## non-crystalline SiO$_2$ with 4.1 surface OH groups per square nanometer, MoO2Cl2 adsorbed on a full inhibitor layer of trimethoxy(propyl)silane (bound by Si(nPr)(OMe)3 + H* → SiC5H13O2* + CH4O; 2.8 per nm²), less one molecule per cell,, supercell area 1.45 nm², p$_{gas}$ = 10 Pa
transition-state theory on ωB97M-V//r2SCAN+rVV10 results
remark: not checked against measurements; one patch of a glass that a learned potential made; the slab has a lower form; with estimated vibrations
log10 of the equilibrium fractional coverage by the intact molecule, ignoring reactions (400 °C): -7.0

## bare TiN(100), (2,4-dimethylpentadienyl)(ethylcyclopentadienyl)ruthenium adsorbed, 1.16 nm² cell, gas at 10 Pa
transition-state theory on optB88-vdW//r2SCAN+rVV10 results
remark: not checked against measurements
log10 of the equilibrium fractional coverage by the intact molecule, ignoring reactions (250 °C): -3.1

## amorphous Al2O3 with 7.2 OH per nm², bis(cyclopentadienyl)cobalt adsorbed, 1.11 nm² cell, gas at 10 Pa
transition-state theory on HSE06-D3(BJ)//r2SCAN+rVV10 results
remark: not checked against measurements; one patch of a glass that a learned potential made; the slab has a lower form
log10 of the equilibrium fractional coverage by the intact molecule, ignoring reactions (250 °C): -4.8

## clean Ru(0001), trimethylaluminium adsorbed on a full inhibitor layer of aniline (bound by aniline → C6H6N* + ½ H2; 1.9 per nm²), supercell area 1.57 nm², p$_{gas}$ = 10 Pa
transition-state theory on rev-vdW-DF2//r2SCAN+rVV10 results
remark: not checked against measurements; with estimated vibrations
log10 of the equilibrium fractional coverage by the intact molecule, ignoring reactions (250 °C): -1.2

## native oxide of tungsten, modeled as amorphous WO$_3$ with 4.1 OH per nm², (benzene)(1,3-cyclohexadiene)ruthenium adsorbed, supercell area 1.46 nm², p$_{gas}$ = 10 Pa
transition-state theory on optB88-vdW//r2SCAN+rVV10 results
remark: not checked against measurements; one patch of a glass that a learned potential made
log10 of the equilibrium fractional coverage by the intact molecule, ignoring reactions (250 °C): -4.1

## clean W(110), bis(ethylcyclopentadienyl)ruthenium adsorbed on a full inhibitor layer of (dimethylamino)trimethylsilane (bound by SiMe3(NMe2) → SiC5H14N* + ½ H2; 2.0 per nm²), less one molecule per cell,, supercell area 1.48 nm², p$_{gas}$ = 10 Pa
transition-state theory on optB88-vdW//r2SCAN+rVV10 results
remark: not checked against measurements; with estimated vibrations
log10 of the equilibrium fractional coverage by the intact molecule, ignoring reactions (250 °C): -0.2

## NH$_2$/NH-terminated amorphous Si$_3$N$_4$ (4.3 NH$_2$/nm², 4.3 NH/nm²), Mo(CO)6 adsorbed on a full inhibitor layer of hexafluoroacetylacetone (enol) (bound by Hhfac + NH2* → C5HO2F6* + NH3; 1.7 per nm²), supercell area 1.16 nm², p$_{gas}$ = 10 Pa
transition-state theory on optB88-vdW//r2SCAN+rVV10 results
remark: not checked against measurements; one patch of a glass that a learned potential made; the slab has a lower form; with estimated vibrations
log10 of the equilibrium fractional coverage by the intact molecule, ignoring reactions (250 °C): -7.1

## amorphous HfO2 with 6.7 OH per nm², tricarbonyl(trimethylenemethane)ruthenium adsorbed on a full inhibitor layer of butylphosphonic acid (bound by BuPO3H2 + OH* → PC4H10O3* + H2O; 3.3 per nm²), 1.19 nm² cell, gas at 10 Pa
transition-state theory on optB88-vdW//r2SCAN+rVV10 results
remark: not checked against measurements; one patch of a glass that a learned potential made; with estimated vibrations
log10 of the equilibrium fractional coverage by the intact molecule, ignoring reactions (250 °C): -7.1

## clean Cu(111), tricarbonyl(trimethylenemethane)ruthenium adsorbed on a full inhibitor layer of butanethiol (bound by BuSH → C4H9S* + ½ H2; 6.1 per nm²), less one molecule per cell,, supercell area 1.48 nm², p$_{gas}$ = 10 Pa
transition-state theory on rev-vdW-DF2//r2SCAN+rVV10 results
remark: not checked against measurements; with estimated vibrations
log10 of the equilibrium fractional coverage by the intact molecule, ignoring reactions (250 °C): -9.8

## OH/H-terminated Si(100)-(2×1) (one of each per dimer, all OH on the same side of the dimer row), HfCl4 adsorbed, supercell area 1.18 nm², p$_{gas}$ = 10 Pa
transition-state theory on rev-vdW-DF2//r2SCAN+rVV10 results
remark: not checked against measurements
log10 of the equilibrium fractional coverage by the intact molecule, ignoring reactions (250 °C): -4.4

## clean Mo(110), trimethylgallium adsorbed on a full inhibitor layer of butanethiol (bound by BuSH → C4H9S* + ½ H2; 5.9 per nm²), supercell area 1.54 nm², p$_{gas}$ = 10 Pa
transition-state theory on r2SCAN+rVV10 results
remark: not checked against measurements; with estimated vibrations
log10 of the equilibrium fractional coverage by the intact molecule, ignoring reactions (250 °C): -8.9

## Cu$_2$O(100) with 5.6 bridging OH/nm² (model of native copper oxide), tricarbonyl(trimethylenemethane)ruthenium adsorbed on a full inhibitor layer of acetic acid (bound by AcOH + OH* → C2H3O2* + H2O; 5.6 per nm²), supercell area 1.43 nm², p$_{gas}$ = 10 Pa
transition-state theory on r2SCAN+rVV10 results
remark: not checked against measurements; with estimated vibrations
log10 of the equilibrium fractional coverage by the intact molecule, ignoring reactions (250 °C): -10.0